BaPdCl6 (C2/c); r2SCAN+rVV10; hole mass (along a) 2.6 m_e; hole mass (along b) 2.8 m_e
MoPd12Sn3 (P4/mmm); DFT (r2SCAN); bulk modulus 176 GPa
Ag3SbS4 (Pmn21); r2SCAN shifted to the HSE06 gap; calculated onset above band gap 0.07 eV; onset of direct absorption at 10 per μm 2.11 eV; direct absorption at 589 nm 10 per μm; efficiency of an ideal solar cell 0.5 μm thick by direct absorption 31.2 %
YMnSe3 (Pnma); DFT (r2SCAN); shear modulus 29.0 GPa; Young's modulus 76.9 GPa; Poisson ratio 0.32; density 5.88 g/cm³; hydrostatic bulk modulus 71.1 GPa; universal anisotropy index 0.51
V2WRh9 (R-3m); DFT (r2SCAN); interband ε2 (0.5 eV) 65; interband ε2 (0.75 eV) 51; interband ε2 (1 eV) 48; interband ε2 (1.25 eV) 50; interband ε2 (1.5 eV) 58; interband ε2 (2 eV) 63
BaRhBiAs (P4/nmm); r2SCAN+rVV10; absorption of a small sphere in water (400 to 700 nm) 24 μm²/μm³; absorption of a small sphere in water (700 to 1350 nm) 4.9 μm²/μm³
LaPt2Au3 (P6/mmm); DFT (r2SCAN); interband ε2 (3 eV) 12; interband ε2 (5 eV) 6.2
ErFe4Al9Si6 (P42/nmc); DFT (r2SCAN); interband ε2 (0.5 eV) 19; interband ε2 (0.75 eV) 25; interband ε2 (1 eV) 29; interband ε2 (1.25 eV) 25; interband ε2 (1.5 eV) 24; interband ε2 (2 eV) 29